Computed values

We ran HSE06 on ZnMnCr4S8 (F-43m) and found that its electronic permittivity is 7.36, its refractive index is 2.71, its birefringence is 0.000, its reflectance below the gap is 0.213 and its electronic polarisability is 41.1 Å³ per formula unit.